Computed values

GGA-PBEsol predicts that Zn_{Fe} in CoFe2Ni8Pt (space group P2/m) (1/4 substitution) has a length of lattice vector a of 5.010 Å, a lattice constant b of 3.513 Å, a lattice parameter c of 7.895 Å, a mean distance between the dopant and its 12 nearest neighbours of 2.502 Å and a relative change in volume per atom of 0.326 %. PBEsol+DMFT gives Ag_{Ti} in C5Hf2Nb2Ti (space group R3m) (1/4 substitution) a largest long-lived d-shell local moment in the paramagnetic state of 0.077 Bohr magnetons and a max. d-shell μ_inst of 1.647 Bohr magnetons. GGA-PBEsol gives the (001) surface of NbCoAl (space group Pnma) (10.9 Å film) a WF of 4.1 eV. r²SCAN gives V_{Fe}^0 (site 1 of 2) in 6H-BaFeO3 (space group P6_3/mmc) (periodic cell with 30 atoms) a D(E) averaged from about 0.4 eV below to about 0.4 eV above E_F of 0.382 states/eV per atom, a spin polarization near the Fermi level of 20.52 %, a total magnetization of the cell of 16.27 Bohr magnetons and a maximum spin magnetic moment on a single atom of 3.701 Bohr magnetons.